First-principles data

Se4SnTi, 2D form by r2SCAN => near-Fermi-level density of states (DOS, window half-width ≈ 0.4 eV) 0.212 states/eV per atom
HfPtSe4 in P-3m1, substitutional bromine on the selenium site (next to 3 Pt), 1 out of 16 by LDA (remark: doubtful) => near-Fermi-level density of states (DOS, window half-width ≈ 0.4 eV) 0.232 states/eV per atom
C4MoTa2W in Amm2, neutral vacancy on the tantalum sublattice (site 1 of 2), 24-atom simulation cell by revTPSS => near-Fermi-level density of states (DOS, window half-width ≈ 0.4 eV) 0.417 states/eV per atom
LaTh3Zn2 in Fmm2 by PBEsol => near-Fermi-level density of states (DOS, window half-width ≈ 0.4 eV) 1.169 states/eV per atom, Hill-averaged shear modulus G_H 27.86 GPa, Hill Young's modulus E_H 73.41 GPa, maximum phonon frequency at Γ (simulation cell) 164.0 1/cm, energy of mixing ΔE_mix (reference states: Th2Zn and La2Zn, both in space group I4/mcm) 26.14 meV per atom, polycrystalline Poisson's ratio ν (Hill average) 0.318
AlAsGaN in P3m1, neutral vacancy on the gallium sublattice, 36-atom simulation cell by LDA => near-Fermi-level density of states (DOS, window half-width ≈ 0.4 eV) 0.120 states/eV per atom
Li2Pt3 in C2/m by PBEsol (remark: doubtful) => near-Fermi-level density of states (DOS, window half-width ≈ 0.4 eV) 0.457 states/eV per atom
S in P4/mmm by PBE => near-Fermi-level density of states (DOS, window half-width ≈ 0.4 eV) 0.498 states/eV per atom
MoNb2S8W in Pmm2, substitutional tantalum on the niobium site (site 2 of 2), 1 out of 4 by LDA (remark: doubtful: the cells may differ in a second way, such as a distortion that only some of them made, so their differences needn't come from the stated change) => near-Fermi-level density of states (DOS, window half-width ≈ 0.4 eV) 0.361 states/eV per atom
Zn2La in Fd-3m by PBE => near-Fermi-level density of states (DOS, window half-width ≈ 0.4 eV) 0.634 states/eV per atom
MnGa2S4, Fe substituting for Mn in a sheet, 1 in 4 by PBE => near-Fermi-level density of states (DOS, window half-width ≈ 0.4 eV) 0.386 states/eV per atom, spin polarization near E_F -9.56 %, M_tot per cell 16.35 Bohr magnetons, largest local spin magnetic moment μ_spin 3.781 Bohr magnetons
ordered Hf0.25Zr0.75N in P-1 by TPSS => near-Fermi-level density of states (DOS, window half-width ≈ 0.4 eV) 0.314 states/eV per atom
Si8Ti3W in C2, substitutional nickel on the silicon site (next to 2 Si and 4 Ti), 1 out of 24 by PBEsol => near-Fermi-level density of states (DOS, window half-width ≈ 0.4 eV) 0.347 states/eV per atom
HfTi4N5 in R-3m, Pb substituting for Hf, 1 in 4 by PBE => near-Fermi-level density of states (DOS, window half-width ≈ 0.4 eV) 0.401 states/eV per atom
rock-salt AlAs by PBEsol => near-Fermi-level density of states (DOS, window half-width ≈ 0.4 eV) 0.372 states/eV per atom
Hf2CN in R-3m, neutral C-on-N antisite, 28-atom cell by PBE => near-Fermi-level density of states (DOS, window half-width ≈ 0.4 eV) 0.223 states/eV per atom
SnSiGe2 in R3m by optB86b-vdW => near-Fermi-level density of states (DOS, window half-width ≈ 0.4 eV) 0.083 states/eV per atom
Fe12PdPt3 in I4/mmm, neutral vacancy on the platinum sublattice (site 1 of 2), 32-atom simulation cell by PBEsol => near-Fermi-level density of states (DOS, window half-width ≈ 0.4 eV) 1.174 states/eV per atom, spin polarization near E_F -40.68 %, M_tot per cell 65.66 Bohr magnetons, largest local spin magnetic moment μ_spin 2.679 Bohr magnetons
CrV in Pm-3m, substitutional platinum on the chromium site, 1 out of 16 by PBEsol => near-Fermi-level density of states (DOS, window half-width ≈ 0.4 eV) 0.777 states/eV per atom
PdPt3Si2 in C222 by PBE => near-Fermi-level density of states (DOS, window half-width ≈ 0.4 eV) 0.319 states/eV per atom
Sn2SiGe3 in P3m1, neutral Sn vacancy (site 2 of 2), 24-atom cell by r2SCAN => near-Fermi-level density of states (DOS, window half-width ≈ 0.4 eV) 0.243 states/eV per atom
CaO6Ru2Sr in I-42m by rVV10 => near-Fermi-level density of states (DOS, window half-width ≈ 0.4 eV) 0.483 states/eV per atom, spin polarization near E_F -33.29 %, largest local spin magnetic moment μ_spin 1.313 Bohr magnetons
C2MoTa in P-6m2, neutral interstitial hydrogen, 36-atom simulation cell by r2SCAN => near-Fermi-level density of states (DOS, window half-width ≈ 0.4 eV) 0.436 states/eV per atom
3R-CaSi2 in R-3m, Ge substituting for Si, under -1.2% of biaxial strain in the (0001) plane, 1 in 32 by r2SCAN (remark: doubtful) => near-Fermi-level density of states (DOS, window half-width ≈ 0.4 eV) 0.165 states/eV per atom
PtSn2Zn in P-3m1, substitutional iron on the platinum site, 1 out of 9 by PBE => near-Fermi-level density of states (DOS, window half-width ≈ 0.4 eV) 0.483 states/eV per atom, spin polarization near E_F -11.26 %